Computed values

Y6CSe3S2 (C2/m), (010) surface, 11.6 Å film by DFT-r2SCAN → E_vac − EF 2.72 eV
Hf2MgNi2 (P4/mbm) by DFT-PBEsol → average volume per atom 16.4 Å³/atom
S4Se3TeW4 (Cm) by rev-vdW-DF2 → calculated electronic band gap 0.69 eV
Ga2Sc5Te (Fmmm), neutral missing Te atom (v_Te), 32-atom supercell by DFT (LDA) → N(E) within ~0.4 eV of EF 1.194 states/eV per atom
Rb3O4F (I4/mmm), (100) surface, 4.0 Å film by DFT (LDA) → N(E) within ~0.2 eV of EF 1.486 states/eV per atom
CdCs4F8Fe (Cmmm) by DFT-r2SCAN → net magnetization 0.29 μB/atom
BaGa2Ge2 (I4/mmm), (100) surface, 8.9 Å film by DFT-HSE06 → N(E) within ~0.2 eV of EF 0.301 states/eV per atom
RbBe4As3 (P4/mmm), neutral Be vacancy, 32-atom cell by OFR2 (remark: doubtful) → calculated largest energy gap near the Fermi level 0.577 eV
Au2Cu (Pnma), (010) surface, 8.0 Å film by DFT-PBEsol → mean nearest-neighbour (NN) spacing 2.605 angstrom, geometric slab thickness excluding atomic radii 6.223 angstrom, min. internuclear distance 2.598 angstrom
BaO5RhSr2 (Immm), (100) face, t_film = 5.7 Å by DFT-HSE06 (remark: doubtful) → calculated electronic band gap 1.32 eV
MgSnO2 (Aem2), neutral Mg vacancy, 32-atom cell, from the pure elements by DFT (LDA) (remark: doubtful: it includes the strain energy of another functional's geometry) → E_form 4.80 eV
Cd2Mg2Se3Te (R3m) by DFT-r2SCAN → calculated largest energy gap near the Fermi level 1.057 eV, calculated occupied-unoccupied gap 1.057 eV
Cl3LiZn (C2/m), neutral Cl interstitial (Cl_i), 30-atom host supercell, chemical potentials taken from the elemental phases by r2SCAN+D3(BJ) → E_form 1.06 eV
Cd2P2Ra (I4/mmm), (101) face, t_film = 12.2 Å by sX-LDA → ionisation energy 4.81 eV
HfSe (I41md), (100) face, t_film = 5.3 Å by DFT-HSE06 → E_vac − EF 4.19 eV
CuHfPd2 (I4/mmm), (100) face, t_film = 7.9 Å by DFT-PBEsol → N(E) within ~0.2 eV of EF 0.857 states/eV per atom
LuBiO4 (C2/c), N substituting for O (3-fold site), 1 in 16 by DFT (LDA) (remark: doubtful: it includes the strain energy of another functional's geometry) → energy of substitution 5.07 eV
Al5PtRh4 (P4/mmm), neutral missing Al atom (v_Al) (site 2 of 3), 40-atom host supercell, chemical potentials taken from the elemental phases by optPBE-vdW (remark: doubtful: it includes the strain energy of another functional's geometry) → E_form 1.43 eV
InMo3S3 (P63/m), (0001) face, t_film = 4.4 Å by DFT-PBEsol (remark: doubtful) → E_vac − EF 4.57 eV
NiO2Sb (C2221), (001) face, t_film = 9.8 Å by DFT-r2SCAN → net magnetization 0.25 μB/atom
Au3Ba2CaSn4 (P-4m2), neutral Ba interstitial (Ba_i), 30-atom host supercell, chemical potentials taken from the elemental phases by DFT-PBEsol → E_form 0.89 eV
Mg3Rh2RuSn3 (P-62m) by DFT-PBEsol → modulus of rigidity (Hill average) 48.39 GPa, Young's modulus E in the Hill approximation 127.3 GPa, c11 202.5 GPa, c12 109.3 GPa, c13 75.00 GPa, c33 140.2 GPa
CuMn4Ti5 (P4/mmm) by DFT-PBEsol → N(E) within ~0.2 eV of EF 0.981 states/eV per atom, spin polarization near the Fermi level -20.61 %, modulus of rigidity (Hill average) 49.58 GPa, Young's modulus E in the Hill approximation 135.9 GPa, c11 308.6 GPa, c12 110.5 GPa
FeNi6Pd2 (C2/m), (100) face, t_film = 10.2 Å by DFT-r2SCAN → mean nearest-neighbour (NN) spacing 2.447 angstrom, geometric slab thickness excluding atomic radii 9.607 angstrom, min. internuclear distance 2.394 angstrom
BMgRh3 (Amm2), neutral Mg antisite on the Rh site (Mg_Rh) (14-fold site), 30-atom host supercell, chemical potentials taken from the elemental phases by DFT-PBEsol → E_form 0.79 eV
As2Fe3P2RuY2 (C2) by DFT-r2SCAN → average distance between Ru and its 4 nearest neighbours 2.331 angstrom, average distance between Fe and its 4 nearest neighbours 2.259 angstrom
Cs2H6IrK (Fm-3m), (110) face, t_film = 6.2 Å by MGGAC → electron affinity (EA) 0.60 eV
FeNbPd14 (P4/mmm), neutral missing Pd atom (v_Pd) (site 3 of 5), 32-atom supercell by r2SCAN+rVV10 (remark: doubtful) → total magnetization of the cell 9.364 μ_B
CrRaS2, (001)-oriented film, ~9 Å thick, indexed on the ordered crystal's axes, outermost S replaced by O by DFT-HSE06 → calculated electronic band gap 0.00 eV
Ta2Ti4SnPb (C2) by SevenNet-0 (machine-learned potential) → average volume per atom 18.5 Å³/atom
AlPt3 (P4/mbm) by HSE12s → N(E) within ~0.4 eV of EF 0.431 states/eV per atom
BiCu2O2Se2Y (P4mm), substitutional Ti on the Y site (Ti_Y), substitution level 1/4 by r2SCAN+D3(BJ) → energy of substitution 2.83 eV